Calculated properties

Formula; Symmetry; Method; Remark; Result
CuCoF7; Imma; r2SCAN+U; -; "energy above the convex hull 21 meV per atom; crystal density 3.67 g cm⁻³"
Hf5Ga2C3; R-3m; r²SCAN; metallic, and in good metals electrons carry most of the heat; "κ_e (Wiedemann–Franz, 300 K) 35 W m⁻¹ K⁻¹; B/G 1.33; longitudinal sound velocity 5.32 km s⁻¹; v_t 3.26 km s⁻¹; mean sound speed 3.60 km s⁻¹; T_Debye 430 K; lower limit of lattice thermal conductivity 1.1 W m⁻¹ K⁻¹"
Sr3Mg7Ga4; C2/m; r²SCAN; -; resistivity–mean free path product along the worst axis 27.5 ×10⁻¹⁶ Ω m²
C16H13NO6W; P-1; r2SCAN+rVV10; -; volume per atom 11 A^3/atom
Mg2Pd4AuBi; R-3m; r²SCAN; -; "ε_2^inter(0.5 eV) 78; ε_2^inter(0.75 eV) 43; ε_2^inter(1 eV) 28; ε_2^inter(1.25 eV) 22; ε_2^inter(1.5 eV) 17; ε_2^inter(2 eV) 13"
Rb3In3RuO8; R-3m; r²SCAN; -; volume per atom 16 A^3/atom
Cs3MoReO8; R3m; r²SCAN; -; theoretical spin-orbit-corrected direct band-gap energy 3.56 eV
ordered Mg0.75Zn0.25Ag3; P4/mmm; r²SCAN; -; "ε_2^inter(3 eV) 6.5; ε_2^inter(5 eV) 3.3"